r2SCAN gives a PbSnSSe(11-20) slab [R3m, rhombohedral] (4.2 Å slab) (remark: doubtful: the cells may differ in a second way, such as a distortion that only some of them made, so their differences needn't come from the stated change) an EA of 3.25 eV.
PET-OMat-S (machine-learned potential) predicts that Fe2Ni [Pnma, orthorhombic] has a lowest zone-centre optic mode frequency (negative when imaginary) of 96.08 cm^-1.
DD-r2SCANH gives ordered Ba0.5Ca0.5CO3 [P2_1/m, monoclinic] a calculated maximum gap around the Fermi energy of 8.988 eV and a calculated energy gap between occupied and unoccupied states of 8.988 eV.
HISS gives substitutional indium on the zinc site (In_{Zn}) in AgZnGa [I4mm, tetragonal] (1 of 9 replaced) a density of states within about 0.4 eV of the Fermi energy of 0.206 states/eV per atom.
PBEsol gives a neutral In vacancy (site 1 of 2) in Y2In3Al3N8 [P-4] (32-atom cell) a total magnetic moment per cell of 1 μ_B and a maximum atom-resolved spin moment of 0.353 μ_B.
r2SCAN predicts that Ca substituting for Ba (6-fold site) in Ba3Cr2O8 [R-3m] (1 in 6) has an a of 5.699 angstrom, a cell length c of 21.07 angstrom, a ⟨d_NN⟩ (dopant site, 6-fold coordination) of 2.547 angstrom and a change in cell volume per atom of -2.767 %.
r2SCAN predicts that a FrLiPo(100) slab [P4/nmm, tetragonal] (7.7 Å slab) has a calculated band gap E_g of 1.70 eV.
r2SCAN predicts that a neutral silicon vacancy defect (Vac_{Si}) (next to 8 Mo and 2 P) in Mo10Si5P [C2, monoclinic] (simulation box of 32 atoms) has a density of states within about 0.4 eV of the Fermi energy of 0.642 states/eV per atom.
HSE06 predicts that a Ti2RuRh(110) slab [Fm-3m, cubic] (6.5 Å slab) (remark: doubtful) has a density of states within about 0.2 eV of the Fermi energy of 0.495 states/eV per atom.
rVV10 predicts that ZrSnSe4 [Pmn2_1, orthorhombic] has a lowest zone-centre optic mode frequency (negative when imaginary) of 18.03 cm^-1.
LDA gives ordered W0.25Mo0.75SeTe [Cm, monoclinic] (remark: doubtful) a conduction-band effective mass of 0.54 mₑ.
PBEsol gives Au2SeCl2 [P-1, triclinic] a Hill-averaged shear modulus G_H of 7.54 GPa, a Young's modulus (Voigt–Reuss–Hill average) of 19.70 GPa, a Poisson's ratio (Voigt–Reuss–Hill average) of 0.305, a longitudinal wave velocity of the polycrystalline aggregate of 1.876 km s⁻¹ and a shear sound speed (polycrystalline) of 0.993 km s⁻¹.
PBEsol predicts that the (100) surface of RbLi2F3 [I4/mmm] (7.7 Å film) has a surface energy σ of 0.41 J/m².
r2SCAN+rVV10 gives a Cd3Se2Te(010) slab [Cc, monoclinic] (11.4 Å slab) an IP of 5.78 eV.
PBEsol predicts that a FePtCu2(100) slab [I-4m2, tetragonal] (3.7 Å slab) has a calculated band gap E_g of 0.00 eV.
HSE06 gives the (11-20) surface of CaHgO2 [R-3m] (3.6 Å film) an IP of 6.60 eV.
PET-OMat-S (machine-learned potential) gives Hf2Zr5TiC4N4 [C2/m] a K_0 of 229 GPa.
HSE06 gives a Ti2Sn(001) slab [I4/mmm, tetragonal] (18.0 Å slab) a workfunction of 3.75 eV.
optB88-vdW predicts that ZnGeSbP [I2_12_12_1, orthorhombic] has a K_0 of 54 GPa.
HSE06 predicts that a film, in (100) orientation, of Pt2Pd3Zn2 (about 13 Å thick, orientation given in the ordered crystal's axes, with copper in place of the outermost palladium) has a calculated band gap E_g of 0.00 eV.
PBEsol predicts that substitutional cadmium on the gallium site (Cd_{Ga}) (site 2 of 2) in Rb2LiGaF6 [R-3m, rhombohedral] (1 of 4 replaced) has a calculated maximum gap around the Fermi energy of 5.480 eV and a calculated energy gap between occupied and unoccupied states of 0.000 eV.
PBEsol predicts that TiTa4Nb5 [P4/mmm, tetragonal] has a K_0 of 182 GPa.
PBEsol gives neutral antisite cobalt on the iron sublattice (Co_{Fe}) (next to 4 B, 1 Co, 7 Fe and 3 Mn) in MnFe6CoB4 [Cmm2, orthorhombic] (simulation box of 36 atoms) a density of states within about 0.4 eV of the Fermi energy of 0.927 states/eV per atom, a degree of spin polarisation around E_F of 1.25 %, a total magnetic moment per cell of 33.65 μ_B and a maximum atom-resolved spin moment of 1.847 μ_B.
LDA gives FeTlO3 [R-3, rhombohedral] (remark: not the ground state) a calculated band gap E_g of 0.00 eV.